Relaxed structures from a DFT study of Fe on Ga's site at the Ga core of the 90° Shockley partial in GaSb (F-43m)

They can include metastable forms and reference structures, such as a clean host or a free molecule. Learned potentials proposed many of the starting structures, and made any amorphous part.

The defect in the dipole's cell (FeGa287Sb288, charge +1, net moment 4 μB), relaxed in r2SCAN:
576
Lattice="21.2393 -21.3152 0.0118 23.7565 21.3152 -0.032 0 0 17.3492" pbc="T T T"
Sb 22.113 -18.204 0.012
Ga 24.588 -17.303 0.011
Sb 16.97 -14.634 0.01
Sb 24.481 -14.648 0.007
Ga 19.48 -13.747 0.012
Ga 26.947 -13.717 0.002
Sb 11.883 -11.087 0.02
Sb 19.443 -11.085 0.009
Sb 26.916 -11.076 -0.001
Ga 21.952 -10.204 0.005
Sb 29.427 -7.57 -0.005
Sb 21.985 -7.545 0.007
Ga 24.492 -6.656 0.002
Ga 31.918 -6.709 0.017
Ga 9.338 -6.557 0.014
Ga 16.985 -6.643 0
Sb 31.966 -4.057 0.016
Sb 17.107 -3.983 -0.005
Sb 24.612 -3.995 0.002
Sb 9.257 -3.859 0.015
Ga 4.144 -3.098 0.017
Ga 19.659 -3.106 0
Ga 27.122 -3.099 -0.006
Sb 20.01 -0.458 0
Ga 1.22 0.454 0.032
Sb 22.858 3.107 -0.003
Sb 38.346 3.064 0.005
Sb 15.513 3.209 -0.001
Ga 17.991 4.044 0.001
Ga 25.383 4.016 -0.004
Ga 40.842 4.021 -0.011
Sb 33.098 6.61 0.023
Sb 18.064 6.678 0.005
Sb 25.506 6.675 -0.002
Ga 35.627 7.53 -0.006
Ga 20.549 7.56 -0.003
Ga 28.03 7.56 0.002
Sb 13.124 10.172 -0.015
Sb 20.574 10.207 0.002
Sb 28.075 10.229 -0.002
Ga 15.609 11.037 0.026
Ga 23.061 11.107 -0.007
Ga 30.596 11.123 0.011
Sb 23.023 13.764 -0.01
Sb 30.581 13.805 -0.005
Ga 18.054 14.569 -0.015
Ga 25.516 14.658 -0.012
Sb 25.404 17.317 -0.019
Ga 20.4 18.181 -0.017
Sb 3.763 -0.443 0.097
Ga 8.575 0.477 0.068
Ga 33.073 3.914 0.069
Sb 15.583 13.674 0.067
Ga 34.465 -3.265 0.189
Ga 14.932 0.643 0.306
Sb 34.984 -0.684 0.696
Ga 12.639 0.596 1.333
Sb 37.623 -0.659 1.918
Sb 13.236 -3.852 1.967
Sb 11.854 3.112 2.026
Sb 30.626 -11.105 2.145
Ga 13.189 -6.539 2.111
Sb 31.104 -0.5 2.121
Sb 23.729 -0.443 2.149
Ga 26.28 0.461 2.092
Ga 42.507 0.474 2.138
Ga 7.019 4.062 2.129
Ga 14.274 4.109 2.133
Ga 9.414 7.581 2.101
Sb 21.648 17.287 2.15
Ga 24.117 18.195 2.148
Sb 18.382 -18.19 2.178
Ga 20.872 -17.29 2.181
Sb 20.747 -14.638 2.177
Sb 28.181 -14.617 2.153
Ga 15.655 -13.79 2.179
Ga 23.239 -13.753 2.174
Sb 15.651 -11.1 2.17
Sb 23.198 -11.098 2.17
Ga 33.126 -10.295 2.16
Ga 18.176 -10.206 2.18
Ga 25.687 -10.203 2.172
Ga 10.624 -10.148 2.19
Sb 33.114 -7.668 2.165
Sb 25.715 -7.551 2.17
Sb 18.214 -7.533 2.185
Sb 10.646 -7.445 2.178
Ga 20.741 -6.658 2.177
Ga 28.209 -6.678 2.162
Sb 5.452 -3.959 2.194
Sb 20.868 -3.994 2.183
Sb 28.304 -4.02 2.163
Ga 38.003 -3.275 2.168
Ga 30.797 -3.159 2.187
Ga 15.857 -3.063 2.152
Ga 23.395 -3.093 2.167
Ga 7.96 -3.009 2.228
Sb 16.395 -0.437 2.231
Ga 18.89 0.445 2.196
Ga 5.075 0.465 2.244
Sb 4.585 3.106 2.169
Sb 19.149 3.099 2.171
Sb 26.638 3.108 2.152
Ga 36.931 3.863 2.166
Ga 21.646 4 2.168
Ga 29.208 3.971 2.16
Sb 29.297 6.648 2.162
Sb 36.883 6.574 2.155
Sb 14.341 6.727 2.168
Sb 21.764 6.656 2.166
Ga 16.838 7.542 2.174
Ga 31.841 7.513 2.204
Ga 24.263 7.564 2.166
Sb 16.849 10.178 2.189
Sb 24.307 10.224 2.164
Sb 31.872 10.211 2.178
Ga 19.327 11.078 2.17
Ga 26.813 11.12 2.164
Sb 19.288 13.726 2.169
Sb 26.792 13.785 2.159
Ga 21.763 14.633 2.16
Ga 29.303 14.69 2.166
Sb 23.769 20.854 2.157
Ga 35.588 -6.82 2.275
Sb 34.286 3.011 2.291
Sb 35.56 -4.189 2.376
Sb 7.67 -0.348 2.407
Ga 33.548 0.444 2.612
Sb 12.68 -0.394 3.879
Ga 12.095 -2.998 4.215
Sb 41.222 -0.464 4.244
Ga 29.872 0.447 4.241
Ga 38.648 0.453 4.2
Ga 10.668 4.098 4.222
Sb 22.121 -18.201 4.349
Sb 24.475 -14.653 4.343
Sb 16.966 -14.647 4.342
Ga 19.478 -13.759 4.343
Ga 26.953 -13.765 4.338
Sb 19.446 -11.098 4.341
Sb 26.904 -11.12 4.336
Ga 29.387 -10.258 4.321
Ga 14.395 -10.159 4.331
Ga 21.954 -10.214 4.34
Sb 21.99 -7.555 4.338
Sb 29.382 -7.625 4.33
Sb 14.419 -7.467 4.311
Ga 31.882 -6.855 4.334
Ga 24.491 -6.657 4.336
Sb 31.882 -4.237 4.331
Sb 24.61 -4.001 4.331
Ga 19.628 -3.086 4.349
Ga 27.115 -3.11 4.328
Sb 3.753 -0.454 4.35
Sb 27.384 -0.454 4.302
Ga 1.243 0.462 4.325
Sb 15.44 3.096 4.281
Sb 22.869 3.105 4.332
Sb 38.315 3.098 4.319
Sb 8.197 3.229 4.326
Ga 17.926 3.982 4.334
Ga 25.395 4.007 4.323
Ga 40.838 4.008 4.306
Sb 18.036 6.635 4.341
Sb 10.653 6.728 4.253
Sb 25.516 6.672 4.327
Ga 20.526 7.531 4.333
Ga 35.627 7.514 4.334
Ga 13.128 7.588 4.335
Ga 28.039 7.564 4.326
Sb 13.118 10.212 4.34
Sb 20.562 10.183 4.333
Sb 28.089 10.238 4.327
Ga 23.048 11.093 4.333
Ga 30.612 11.149 4.337
Sb 23.013 13.75 4.329
Sb 30.623 13.838 4.327
Ga 18.054 14.592 4.347
Ga 25.505 14.644 4.325
Sb 25.384 17.3 4.317
Ga 20.407 18.199 4.314
Ga 24.595 -17.301 4.352
Sb 11.881 -11.098 4.352
Ga 16.965 -6.611 4.355
Ga 9.391 -6.493 4.354
Sb 39.215 -4.075 4.362
Sb 17.058 -3.94 4.365
Sb 9.416 -3.781 4.353
Ga 4.114 -3.112 4.352
Sb 19.985 -0.439 4.416
Ga 15.161 0.428 4.39
Ga 22.536 0.455 4.355
Sb 30.435 3.064 4.356
Sb 33.091 6.599 4.404
Ga 15.619 11.025 4.366
Sb 15.603 13.653 4.406
Ga 34.291 -3.292 4.542
Ga 33.055 3.901 4.465
Ga 8.784 0.663 4.679
Sb 33.801 -0.697 5.067
Ga 11.068 0.642 5.686
Sb 31.15 -0.673 6.261
Sb 37.664 -0.505 6.433
Ga 42.487 0.459 6.417
Sb 11.82 3.131 6.369
Ga 9.425 7.568 6.443
Sb 18.354 -18.202 6.512
Ga 20.852 -17.305 6.516
Sb 20.735 -14.649 6.516
Sb 28.182 -14.611 6.521
Ga 23.23 -13.766 6.515
Ga 15.702 -13.741 6.511
Sb 15.675 -11.071 6.496
Sb 23.188 -11.11 6.512
Sb 30.631 -11.11 6.487
Ga 33.118 -10.26 6.52
Ga 10.623 -10.164 6.522
Ga 18.196 -10.197 6.509
Ga 25.677 -10.219 6.502
Sb 25.697 -7.57 6.506
Sb 33.11 -7.632 6.53
Sb 10.635 -7.468 6.52
Sb 18.235 -7.535 6.505
Ga 20.757 -6.657 6.506
Ga 28.192 -6.716 6.502
Ga 13.172 -6.558 6.497
Sb 28.255 -4.072 6.504
Sb 5.428 -4 6.508
Sb 20.883 -4 6.502
Sb 13.221 -3.867 6.483
Ga 30.743 -3.275 6.48
Ga 37.961 -3.171 6.509
Ga 23.408 -3.099 6.503
Ga 7.925 -3.048 6.503
Sb 23.75 -0.451 6.513
Ga 26.259 0.478 6.492
Sb 4.588 3.118 6.509
Sb 19.126 3.089 6.506
Sb 26.617 3.121 6.502
Ga 14.304 3.999 6.464
Ga 21.637 3.987 6.497
Ga 29.167 4.006 6.495
Ga 37.036 3.992 6.526
Ga 7.034 4.07 6.52
Sb 14.33 6.648 6.484
Sb 21.757 6.648 6.501
Sb 29.28 6.671 6.505
Sb 36.948 6.662 6.501
Ga 16.817 7.52 6.51
Ga 24.26 7.546 6.496
Ga 31.817 7.548 6.541
Sb 16.843 10.162 6.532
Sb 24.301 10.207 6.499
Sb 31.86 10.229 6.514
Ga 19.327 11.055 6.503
Ga 26.806 11.097 6.496
Sb 19.3 13.701 6.499
Sb 26.776 13.76 6.492
Ga 21.763 14.642 6.495
Ga 29.282 14.655 6.49
Sb 21.654 17.301 6.487
Ga 24.126 18.208 6.486
Sb 23.795 20.869 6.461
Ga 35.597 -6.808 6.58
Sb 35.567 -4.176 6.649
Ga 15.816 -3.014 6.553
Sb 7.332 -0.432 6.603
Ga 18.679 0.448 6.58
Ga 4.853 0.457 6.554
Sb 34.517 3.063 6.635
Sb 16.078 -0.355 6.733
Ga 35.237 0.49 6.946
Sb 11.065 -0.414 8.197
Ga 30.137 0.45 8.543
Sb 14.448 -7.514 8.643
Ga 11.714 -3.007 8.551
Sb 27.551 -0.457 8.594
Sb 41.384 -0.466 8.625
Ga 38.9 0.437 8.552
Sb 30.471 3.093 8.636
Ga 10.684 4.081 8.555
Sb 10.647 6.708 8.61
Ga 13.133 7.549 8.648
Sb 22.113 -18.205 8.686
Ga 24.587 -17.306 8.684
Sb 16.97 -14.635 8.686
Sb 24.483 -14.65 8.682
Ga 19.48 -13.748 8.687
Ga 26.949 -13.717 8.676
Sb 11.88 -11.092 8.695
Sb 19.444 -11.087 8.684
Sb 26.918 -11.076 8.674
Ga 14.405 -10.192 8.669
Ga 21.952 -10.205 8.68
Ga 29.413 -10.219 8.658
Sb 29.429 -7.572 8.672
Sb 21.987 -7.545 8.681
Ga 24.494 -6.655 8.677
Ga 31.919 -6.708 8.691
Ga 9.306 -6.621 8.69
Ga 16.986 -6.646 8.675
Sb 31.966 -4.056 8.691
Sb 39.207 -4.103 8.654
Sb 9.213 -3.955 8.689
Sb 17.109 -3.986 8.669
Sb 24.614 -3.995 8.676
Ga 4.146 -3.101 8.69
Ga 19.659 -3.108 8.675
Ga 27.124 -3.099 8.669
Sb 20.012 -0.461 8.675
Ga 8.595 0.433 8.742
Ga 1.222 0.453 8.705
Ga 22.524 0.458 8.658
Sb 8.263 3.109 8.655
Sb 22.855 3.104 8.671
Sb 38.345 3.065 8.679
Sb 15.519 3.228 8.674
Ga 33.071 3.913 8.744
Ga 25.379 4.011 8.67
Ga 40.841 4.02 8.664
Ga 17.997 4.052 8.674
Sb 33.096 6.607 8.698
Sb 18.067 6.685 8.679
Sb 25.5 6.669 8.672
Ga 28.022 7.549 8.676
Ga 35.626 7.528 8.669
Ga 20.551 7.563 8.672
Sb 13.126 10.177 8.658
Sb 20.575 10.21 8.676
Sb 28.063 10.214 8.673
Ga 15.61 11.041 8.699
Ga 23.061 11.108 8.667
Ga 30.581 11.1 8.686
Sb 15.584 13.678 8.741
Sb 23.023 13.764 8.664
Sb 30.556 13.771 8.669
Ga 18.056 14.571 8.659
Ga 25.515 14.657 8.662
Sb 25.406 17.315 8.654
Ga 20.401 18.183 8.657
Sb 3.763 -0.446 8.766
Ga 34.465 -3.264 8.864
Ga 14.956 0.666 9.006
Sb 34.984 -0.683 9.371
Ga 12.664 0.659 9.998
Sb 37.624 -0.659 10.592
Sb 13.231 -3.858 10.677
Sb 11.88 3.147 10.694
Sb 28.184 -14.621 10.825
Ga 23.239 -13.753 10.846
Sb 15.65 -11.102 10.848
Sb 23.199 -11.098 10.845
Sb 30.629 -11.111 10.823
Ga 33.127 -10.294 10.835
Ga 25.688 -10.202 10.845
Sb 33.114 -7.667 10.84
Sb 25.716 -7.551 10.845
Ga 28.211 -6.678 10.837
Ga 13.176 -6.547 10.772
Sb 28.304 -4.02 10.838
Ga 38.003 -3.274 10.842
Ga 23.397 -3.093 10.841
Ga 15.861 -3.048 10.815
Sb 31.103 -0.5 10.796
Sb 23.73 -0.443 10.824
Ga 26.281 0.461 10.767
Ga 42.508 0.474 10.814
Sb 4.587 3.103 10.84
Sb 19.151 3.101 10.845
Sb 26.637 3.107 10.826
Ga 36.931 3.863 10.842
Ga 21.646 4.001 10.843
Ga 29.207 3.969 10.835
Ga 7.023 4.057 10.788
Ga 14.291 4.14 10.807
Sb 29.295 6.645 10.837
Sb 36.882 6.574 10.831
Sb 21.764 6.656 10.841
Sb 14.353 6.751 10.843
Ga 9.418 7.574 10.778
Ga 16.848 7.556 10.849
Ga 24.262 7.562 10.841
Sb 24.304 10.222 10.84
Ga 19.332 11.085 10.845
Ga 26.809 11.116 10.839
Sb 19.291 13.731 10.844
Sb 26.787 13.78 10.834
Ga 21.765 14.635 10.835
Ga 29.295 14.682 10.84
Sb 21.65 17.289 10.824
Ga 24.119 18.196 10.82
Sb 23.771 20.854 10.83
Sb 18.382 -18.191 10.853
Ga 20.871 -17.291 10.855
Sb 20.747 -14.639 10.851
Ga 15.654 -13.791 10.855
Ga 10.623 -10.157 10.868
Ga 18.176 -10.208 10.854
Sb 10.636 -7.459 10.855
Sb 18.216 -7.536 10.859
Ga 20.743 -6.658 10.851
Sb 5.453 -3.967 10.867
Sb 20.871 -3.995 10.855
Ga 30.798 -3.159 10.863
Ga 7.963 -3.028 10.902
Sb 16.412 -0.433 10.915
Ga 18.904 0.446 10.876
Ga 5.07 0.461 10.915
Ga 31.839 7.509 10.879
Sb 16.855 10.189 10.863
Sb 31.869 10.205 10.853
Ga 35.589 -6.82 10.95
Sb 34.285 3.011 10.966
Sb 35.56 -4.188 11.051
Sb 7.657 -0.365 11.069
Ga 33.548 0.444 11.287
Sb 12.663 -0.374 12.54
Ga 12.093 -2.979 12.912
Sb 41.223 -0.465 12.918
Ga 29.872 0.447 12.917
Ga 38.648 0.453 12.875
Ga 10.674 4.078 12.899
Sb 10.658 6.714 12.934
Sb 22.12 -18.201 13.022
Ga 24.594 -17.3 13.019
Sb 24.475 -14.652 13.015
Sb 16.967 -14.648 13.018
Ga 19.478 -13.759 13.017
Ga 26.953 -13.765 13.007
Sb 11.882 -11.098 13.031
Sb 19.446 -11.098 13.016
Sb 26.904 -11.12 13.009
Ga 29.389 -10.26 12.995
Ga 14.393 -10.152 13.006
Ga 21.954 -10.214 13.013
Sb 21.99 -7.555 13.013
Sb 29.383 -7.626 13.005
Sb 14.415 -7.457 12.979
Ga 31.883 -6.855 13.009
Ga 24.492 -6.656 13.01
Ga 16.964 -6.61 13.025
Ga 9.39 -6.491 13.032
Sb 31.882 -4.237 13.006
Sb 39.215 -4.075 13.037
Sb 24.61 -4 13.006
Sb 17.06 -3.94 13.028
Sb 9.415 -3.78 13.034
Ga 4.112 -3.114 13.021
Ga 19.63 -3.085 13.02
Ga 27.115 -3.109 13.003
Sb 3.753 -0.456 13.021
Sb 27.384 -0.453 12.977
Ga 1.242 0.462 13.002
Ga 22.543 0.455 13.032
Sb 15.442 3.099 12.951
Sb 22.87 3.106 13.008
Sb 30.435 3.065 13.032
Sb 38.315 3.098 12.994
Sb 8.194 3.227 12.991
Ga 17.928 3.983 13.008
Ga 25.396 4.008 12.998
Ga 40.838 4.008 12.982
Sb 18.038 6.636 13.016
Sb 25.516 6.673 13.002
Ga 20.527 7.531 13.009
Ga 35.627 7.515 13.011
Ga 13.129 7.588 13.011
Ga 28.039 7.565 13.001
Sb 13.117 10.212 13.016
Sb 20.562 10.184 13.008
Sb 28.09 10.239 13.002
Ga 15.619 11.024 13.041
Ga 23.048 11.093 13.009
Ga 30.612 11.149 13.011
Sb 23.013 13.75 13.005
Sb 30.623 13.839 13.001
Ga 18.054 14.591 13.022
Ga 25.505 14.643 13
Sb 25.383 17.3 12.991
Ga 20.407 18.199 12.988
Sb 19.994 -0.439 13.094
Ga 15.15 0.43 13.059
Ga 33.055 3.901 13.141
Sb 33.091 6.599 13.081
Sb 15.603 13.652 13.081
Ga 34.291 -3.292 13.217
Ga 8.743 0.654 13.338
Sb 33.801 -0.698 13.742
Ga 11.028 0.634 14.339
Sb 31.15 -0.673 14.937
Sb 37.663 -0.506 15.108
Ga 42.486 0.458 15.092
Sb 11.825 3.11 15.058
Ga 14.308 3.991 15.139
Ga 9.425 7.563 15.117
Sb 23.795 20.869 15.136
Sb 18.355 -18.203 15.187
Ga 20.852 -17.305 15.19
Sb 20.735 -14.649 15.191
Sb 28.179 -14.608 15.193
Ga 23.23 -13.765 15.187
Ga 15.701 -13.738 15.185
Sb 15.674 -11.066 15.17
Sb 23.187 -11.11 15.186
Sb 30.631 -11.113 15.162
Ga 33.118 -10.262 15.196
Ga 10.625 -10.154 15.2
Ga 18.196 -10.194 15.182
Ga 25.677 -10.219 15.176
Sb 25.696 -7.57 15.18
Sb 33.11 -7.634 15.206
Sb 10.643 -7.452 15.197
Sb 18.232 -7.533 15.178
Ga 20.755 -6.657 15.18
Ga 28.191 -6.715 15.175
Ga 13.176 -6.529 15.165
Sb 28.254 -4.071 15.178
Sb 5.42 -3.996 15.183
Sb 20.881 -3.999 15.176
Sb 13.221 -3.829 15.191
Ga 30.743 -3.275 15.154
Ga 37.961 -3.172 15.184
Ga 23.407 -3.099 15.178
Ga 7.918 -3.045 15.178
Ga 15.822 -3.022 15.216
Sb 23.753 -0.451 15.19
Ga 4.84 0.464 15.23
Ga 26.261 0.479 15.169
Sb 4.581 3.121 15.181
Sb 19.126 3.09 15.181
Sb 26.619 3.123 15.178
Ga 21.638 3.988 15.173
Ga 29.169 4.009 15.171
Ga 37.037 3.992 15.201
Ga 7.029 4.075 15.182
Sb 14.328 6.643 15.159
Sb 21.759 6.649 15.177
Sb 29.283 6.674 15.179
Sb 36.949 6.662 15.177
Ga 16.816 7.516 15.185
Ga 24.262 7.548 15.172
Ga 31.819 7.552 15.217
Sb 16.842 10.158 15.207
Sb 24.304 10.209 15.174
Sb 31.863 10.236 15.189
Ga 19.325 11.053 15.178
Ga 26.81 11.1 15.172
Sb 19.298 13.699 15.175
Sb 26.78 13.764 15.168
Ga 21.763 14.641 15.17
Ga 29.287 14.659 15.165
Sb 21.653 17.3 15.162
Ga 24.125 18.207 15.16
Ga 35.596 -6.809 15.255
Sb 35.566 -4.178 15.324
Sb 7.321 -0.431 15.283
Ga 18.679 0.449 15.252
Sb 34.518 3.063 15.31
Sb 16.079 -0.362 15.395
Ga 35.237 0.489 15.621
Sb 11.007 -0.481 16.853
Fe 11.764 -2.976 17.243
Ga 38.899 0.436 17.227
Ga 30.138 0.451 17.218
Ga 10.691 4.074 17.234
Ga 14.405 -10.183 17.342
Ga 29.411 -10.216 17.33
Sb 14.444 -7.502 17.316
Sb 39.206 -4.105 17.329
Sb 27.552 -0.457 17.269
Sb 41.382 -0.468 17.299
Ga 22.524 0.459 17.333
Sb 8.252 3.138 17.328
Sb 30.473 3.094 17.311
Sb 10.645 6.704 17.286
Ga 13.132 7.542 17.324
